Q: What does HSE06 hybrid DFT give for the Ge_{Al}-Ge_{Al} associate in sapphire (aluminum oxide) (charge +1, spin 1/2, about C3 symmetry, nucleus: Ge with 6 O at 1.87 to 1.94 Å, part of the defect, 2.84 Å from the atom with the most spin) (remark: this charge is never the stable one)?
A: The C_Q(⁷³Ge) is -7.13 MHz, the nuclear quadrupole coupling asymmetry η is 0.00, the Voronoi spin population of the atom is -0.001 electrons, the integrated p spin density inside the atomic PAW sphere is -0.001 electrons and the d-projected spin magnetization within the atom's PAW sphere is -0.001 electrons.

Task: estimate the HSE06 (partly with r²SCAN force constants) + T-matrix and Boltzmann transport result for the Ca_{C} defect in diamond (carbon) (with 1 × 10²⁰ cm⁻³ of charge-neutral defects) (remark: the same calculation in r2SCAN missed its lab check; rough, as its electronic state depends on the k-points).
Answer: suppression of the phonon thermal conductivity at 300 K 79 % and extra thermal resistivity at T = 300 K 1.4 m K/kW

Task: estimate the optB88-vdW//rev-vdW-DF2 result for SiCH3* dissociation to CH3* + Si* at the (111) surface of platinum (remark: not checked against measurements).
Answer: reaction energy with each species adsorbed separately 0.65 eV

Q: What does DD-PBE0 on HSE06 geometries give for the Cu_{i}-Lu_{Hf} associate in baddeleyite-type hafnia (charge +1, spin 1/2, about C1 symmetry, nucleus: Cu with 4 O at 1.90 to 1.92 Å and 2 Hf at 2.55 Å, part of the defect and with the most spin) (remark: transition-metal guests' couplings missed their lab check; much of the isotropic part may be the PAW potential's error; the orbital term is left out, and may be large)?
A: The Fermi contact contribution to the ⁶³Cu hyperfine coupling is -365 MHz.

Q: What does DD-r²SCAN give for Mg on Zn's site next to N on O's site in InGaZnO4 in P2/m (with its cations ordered, on the O site with 2 Ga + 2 Zn neighbours at a mean 2.03 Å, net spin 1 μB at charge 0 and 0 μB at charge -1) (remark: the pair isn't bound at some charges; from an extrapolated curve; such barriers missed their lab check, and real ones can be far lower)?
A: The classical barrier to hole trapping by the defect in charge state -1, from configuration-coordinate curves is 0.65 eV.

Task: estimate the r²SCAN+rVV10 result for wurtzite AlN with Zn on 8.33% of the cation sites and Ge on 8.33% of the cation sites (stress-free, one quasi-random Al40Zn4Ge4N48 cell, uniform polarization reversal through the layered hexagonal structure).
Answer: transition-state cell volume normalised by the number of cation sites 19.86 Å3, saddle-point c/a ratio 1.285 and computed VBM–CBM gap (at the transition state) 2.8 eV

Task: estimate the rev-vdW-DF2 result for the reaction Ni(Me-amd)2* → Ni(Me-amd)* + Me-amd* on Al/Ni-terminated NiAl(110) precovered with 11.0 H per nm² (1.64 nm² cell, Me-amd: N,N'-dimethylacetamidinate) (remark: the barrier may be far too high, as the path may not begin at the reactant's lowest pose).
Answer: d_TS(Ni-N), breaking bond 2.15 Å, abs(ν_imag) at the TS, rigid slab 43 cm^-1, q_ads(TS), net Bader charge -1.39 e and change in forward activation energy on including zero-point energy -0.05 eV

Q: What does ωB97M-V/SMD//B3LYP-D4 give for silicon nitride Si-N scission by OH⁻ with N(CH3)4⁺ (aqueous, cluster model Si(NH2)(OH)2-NHSiH3) (3 more waters included explicitly, 1 mol dm⁻³ etchant with its components already associated, proceeds associatively) (remark: this method missed its lab check)?
A: The product-complex free energy at 25 °C, referenced to the free reactants is -37.2 kJ/mol.